Simulation summary

At the GGA-PBEsol level, BaPdSi₃ (I4mm) shows a density of states within about 0.2 eV of the Fermi energy of 0.361 states/eV per atom.